Simulation summary

Calculations on BAlN2 (space group Pmn21) with DFT (PBE) yield a theoretical E$_{gap}$ of 4.15 eV. With DFT (PBE), we obtain for AgCu$_7$O$_4$ (silver copper oxide) (space group P2/m, monoclinic) (+1.5% equibiaxial strain in (010), other strain components zero) a theoretical E$_{gap}$ of 0.52 eV. With DFT (PBEsol), we obtain for SbNb$_2$VO$_{10}$ (space group Pm, monoclinic) a theoretical E$_{gap}$ of 0.58 eV. Calculations on InSbSe$_2$Te (space group R3m, rhombohedral) (cell parameters taken from BiSbSe$_2$Te) with GW (G0W0@PBE) yield a theoretical E$_{gap}$ of 0.67 eV.